formula, space group, method, result
Ca3Ga2N4, C2/c, r²SCAN, mean onsite force constant of the calcium atoms 124 N/m; mean onsite force constant of the gallium atoms 275 N/m; mean onsite force constant of the nitrogen atoms 185 N/m
AsBa2F2SbZn2, P4mm, r²SCAN, mean onsite force constant of the barium atoms 88 N/m; mean onsite force constant of the zinc atoms 60 N/m; mean onsite force constant of the antimony atoms 104 N/m; mean onsite force constant of the arsenic atoms 83 N/m; mean onsite force constant of the fluorine atoms 57 N/m